At the r2SCAN+SOC level, a Zr atom occupying a Ti lattice site in PdTe4Ti (#164) (1 in 4) shows a density of states within about 0.4 eV of the Fermi level of 0.560 states/eV per atom.

According to GGA-PBEsol, a neutral native F interstitial in ordered Sr0.75Ca0.25F2 (#139) (48-atom cell, from the pure elements) has a defect formation energy of 0.65 eV.

At the r²SCAN level, the Cs2Cu2SSe(010) surface (#38) (8.0 Å film) shows a calculated smallest direct gap of 0.504 eV.

At the GAM level, a (010) film of ScZrZn3 (about 13 Å thick (on the ordered crystal's own axes), with Mg for the outermost Sc) shows a work function of 3.57 eV.

At the PBEsol+U level, the MgO3Ti(001) surface (#2) (10.1 Å film) shows a calculated smallest direct gap of 3.813 eV. Measurements on bulk MgO3Ti (geikielite, R-3) find a band gap of 3.7 eV.

According to GGA-PBEsol, a Ca atom occupying a La lattice site in AuInLaSr (#216) (1 in 8) has a substitution energy of 0.16 eV.

According to r²SCAN, Ag8Ga (#139) has a density of states within about 0.2 eV of the Fermi level of 0.259 states/eV per atom.

According to GGA-PBEsol, a Bi atom occupying a W lattice site (next to 5 S and 1 Te) in a sheet of ordered WS1.5Te0.5 (1 in 12) has a substitution energy of 4.73 eV.

At the GGA-PBEsol level, a neutral vacancy on the Mn sublattice (site 3 of 3) in BaMnO3 (#160) (30-atom cell, from the pure elements) shows a defect formation energy of 5.85 eV.

According to r²SCAN, CoIr3 (#187) has a density of states within about 0.4 eV of the Fermi level of 0.969 states/eV per atom, a spin polarisation near the Fermi level of 1.94 % and a largest spin moment on one atom of 2.099 μB.

According to r²SCAN, the AlSb2Ti5(101) surface (#140) (11.5 Å film) has a surface energy of 1.68 J/m².

According to GGA-PBEsol, a Ta atom occupying an In lattice site in wurtzite AsIn (#186) (4.17% Ta) (remark: doubtful: the moment doesn't fit the electron count, so bands are partly filled on this k-mesh) has a net spin moment of the cell of 1.75 μB and a largest spin moment on one atom of 0.768 μB.

At the r²SCAN level, 2H-Ge shows a median energy of the optical transitions of 3.465 eV.

At the HSE level, AlBi2InN4Sc8 (#44) shows a calculated band gap of 0.00 eV.

According to HSE, AuIn2 (#140) has a density of states within about 0.4 eV of the Fermi level of 0.312 states/eV per atom.

At the r²SCAN level, an Al atom occupying a Fe lattice site in FeNiPt2 (#99) (1 in 8) (remark: doubtful: the cells may differ in a second way, such as a distortion that only some of them made, so their differences needn't come from the stated change) shows a lattice constant a of 2.761 Å, a lattice constant c of 7.073 Å and a mean distance from the doped site to its 12 nearest neighbours of 2.599 Å.

According to r2SCAN+D3(BJ), the Al3Sr2Zn(010) surface (#8) (11.7 Å film) has a surface energy of 1.05 J/m².

At the HISS+SOC level, the (001) surface of LaScO3 (P21/m) (6.4 Å film) (remark: doubtful: it includes the strain energy of another functional's geometry) shows a surface energy of 0.68 J/m².

According to GGA-PBEsol, the HoRbS2(11-20) surface (#166) (6.0 Å film) (remark: not the ground state) has an ionization potential of 4.01 eV.

At the GGA-PBEsol level, a thin (100)-oriented layer of CsS3V (about 10 Å thick (on the ordered crystal's own axes), with O for the outermost S) shows a mean distance to the nearest neighbour of 2.257 Å, a height between the outermost atoms of 7.867 Å and a distance from a replaced site to the nearest atom of the rest of the film of 1.638 Å.

According to r²SCAN, neutral Rh on the Pt site in Al3PtRhRu (#38) (24-atom cell) has a density of states within about 0.4 eV of the Fermi level of 0.199 states/eV per atom.

At the DFT-LDA level, Se4WZn (#30) (remark: doubtful: it includes the strain energy of another functional's geometry) shows an energy of formation of -0.19 eV per atom.

At the GGA-PBEsol level, I substituting for Te in Cs6OTe2 (P-3) (1 in 6) (remark: doubtful: the moment doesn't fit the electron count, so bands are partly filled on this k-mesh) shows a calculated widest gap near the Fermi level of 1.432 eV and a calculated gap between filled and empty levels of 0.000 eV.

According to HSE, Ag2InZr (#99) has a calculated band gap of 0.00 eV.